DFT results

formula, space group, case, theory, remark, net magnetization [μB/atom], observed
Mn2TiS4, C2/m, -, DFT (PBEsol), -, 0.80, -
Ca₂MgCo₂, "C2/m, No. 12", -, optB88-vdW, -, 0.27, -
Ti₈Co₃Ni, "C2/m, No. 12", -, DFT (PBEsol), doubtful: it relaxed to a cell whose proportions differ from the given one's by over 8%, 0.02, -
Ti₆Ga₂C, "Fm3̄m, No. 225", -, r2SCAN meta-GGA, -, 0.32, -
CoPtNi₃, "R3m, No. 160", "(112̄0)-oriented surface, d_slab = 3.9 Å", HSEsol, -, 1.09, -
Mo2VO6, P42/mnm, "(001) surface, 4.2 Å film", BEEF-vdW, -, 0.33, -
NaTiAlTaO₆, "R3, No. 146", -, r2SCAN meta-GGA, -, 0.10, -
Co3Pd, I4/mmm, "(100) surface, 7.2 Å film", r²SCAN+rVV10, -, 1.53, -
Fe5Ge3, Im-3m, -, DFT (PBEsol), -, 0.49, "Fe5Ge3 (B8_2, P63/mmc): saturation moment per atom 1 μB (0 K)"
MnFeB₂, "Amm2, No. 38", "(010)-oriented surface, d_slab = 8.7 Å", r²SCAN+rVV10, -, 1.14, -
Cs₂AuMnBr₆, "I4/mmm, No. 139", "(100)-oriented surface, d_slab = 3.9 Å", r²SCAN+rVV10, -, 0.40, -
RbMnVCl₆, "P312, No. 149", "(112̄0)-oriented surface, d_slab = 9.5 Å", HSE06 hybrid DFT, -, 0.78, -
FeCoZn, "I4mm, No. 107", "(110)-oriented surface, d_slab = 10.1 Å", TM, -, 1.39, -
TiMnFeAl, "F4̄3m, No. 216", -, r2SCAN meta-GGA, doubtful, 1.04, -
K₂MnI₅, "I4mm, No. 107", "(100)-oriented surface, d_slab = 4.2 Å", HISS, -, 0.50, -
TbZrSb, "I4/mmm, No. 139", -, PBEsol+SOC, -, 2.03, -